DFT results

Compound	Case	Theory	Remark	E_vac − E_CBM [eV]
GaS (gallium(II) sulfide)	free-standing 2D crystal	PBE	-	3.94
ordered Sn0.5Ge0.5Sb2S4	free-standing 2D crystal	HSE03	-	4.93
GeSe (germanium selenide)	free-standing 2D crystal	LDA	-	3.65
ScSnSbTe4	free-standing 2D crystal	PBE	doubtful	3.87